Compound; Space group; System; Functional; Result
orthorhombic CoTiSi; Pnma, #62; at 8 GPa; PBEsol+DMFT; calculated band gap E_g 0.00 eV
monoclinic In2CuAgSe2Te2; C2, #5; -; PET-OMAD-S+D3(BJ) (machine-learned potential); formation energy -0.19 eV/atom